Computed values

Experiment gives SrTiO3 (Pm-3m) an electronic permittivity of 6.1 (refractive index squared). Experiment gives SrTiO3 (cubic perovskite, Pm-3m) a refractive index of 2.38 (at 633 nm, 298 K).
Q: What does r2SCAN+D3(BJ)-ATM give for SrTiO$_{3}$ (space group P2$_{1}$/m, no. 11)?
A: The average high-frequency dielectric constant is 3.368 and the static refractive index n(0) averaged over directions is 1.835.

Q: What does r2SCAN give for Ca$_{2}$SnS$_{3}$ (space group Immm, no. 71) (remark: doubtful: the cell's symmetry or starting geometry may have kept it from a lower structure)?
A: The average high-frequency dielectric constant is 7.938.

Q: What does PBEsol give for CaZrPbO$_{5}$ (space group P$\bar{1}$, no. 2)?
A: The average high-frequency dielectric constant is 5.367 and the static refractive index n(0) averaged over directions is 2.317.

Task: estimate the r2SCAN result for ordered Rb$_{0.5}$K$_{0.5}$AsF$_{4}$ (space group C2, no. 5).
Answer: average high-frequency dielectric constant 2.132 and static refractive index n(0) averaged over directions 1.460

Q: What does PBEsol give for LaTiTaO6 (space group P-31c) (+0.5% biaxial strain in the (0001) plane)?
A: The average high-frequency dielectric constant is 4.999, the static refractive index n(0) averaged over directions is 2.236 and the Δn (n$_{e}$ − n$_{o}$) is -0.240.

Task: estimate the PBEsol result for ZrGe5N8 (space group R-3m) (remark: doubtful).
Answer: average high-frequency dielectric constant 8.248, direction-averaged lattice contribution to the thermal conductivity at 300 K 7.442 W/m·K, phonon thermal conductivity κ$_{ph}$ in the plane normal to c at 300 K 6.893 W/m·K, c-axis lattice thermal conductivity at 300 K 8.541 W/m·K, Tr(κ$_{L}$)/3 at 300 K with zero isotopic mass variance 7.591 W/m·K and static refractive index n(0) averaged over directions 2.872

Q: What does r2SCAN+D4 give for delafossite AgAlO$_{2}$ (space group R$\bar{3}$m, no. 166) ([0001], [11$\bar{2}$0] shear strain component = +4.5%)?
A: The average high-frequency dielectric constant is 5.319 and the static refractive index n(0) averaged over directions is 2.306.

Q: What does SOGGA11 give for Cs$_{2}$HgSe$_{2}$ (space group I4/mmm, no. 139)?
A: The average high-frequency dielectric constant is 3.222 and the static refractive index n(0) averaged over directions is 1.795.

Task: estimate the r2SCAN result for Cs$_{2}$RbAuC$_{4}$N$_{4}$ (space group Cc, no. 9).
Answer: average high-frequency dielectric constant 2.545 and static refractive index n(0) averaged over directions 1.595

Task: estimate the r2SCAN+D3(BJ) result for Cd$_{3}$Sc$_{3}$As$_{3}$SeS$_{2}$ (space group Cm, no. 8).
Answer: average high-frequency dielectric constant 6.865 and static refractive index n(0) averaged over directions 2.620

Q: What does AK13 give for Na$_{2}$LiO$_{3}$ (space group Cm, no. 8)?
A: The average high-frequency dielectric constant is 1.977 and the static refractive index n(0) averaged over directions is 1.406.

Task: estimate the r2SCAN result for Cs$_{2}$AuBi (space group Cmcm, no. 63) (remark: doubtful).
Answer: average high-frequency dielectric constant 7.089 and static refractive index n(0) averaged over directions 2.663

Q: What does r2SCAN+D3(BJ) give for MoW$_{2}$N$_{6}$ (space group C222, no. 21) (remark: doubtful)?
A: The average high-frequency dielectric constant is 10.17 and the static refractive index n(0) averaged over directions is 3.189.

Task: estimate the PBEsol result for RbNa$_{2}$Sc$_{3}$Te$_{6}$ (space group Cm, no. 8) (remark: doubtful).
Answer: average high-frequency dielectric constant 9.277 and static refractive index n(0) averaged over directions 3.046

Task: estimate the AK13 result for Cs3RbSe2 (space group P-4m2).
Answer: average high-frequency dielectric constant 2.857 and static refractive index n(0) averaged over directions 1.690

Q: What does PBEsol give for CsLiSnBr$_{5}$Cl (space group P1, no. 1)?
A: The average high-frequency dielectric constant is 3.129 and the static refractive index n(0) averaged over directions is 1.769.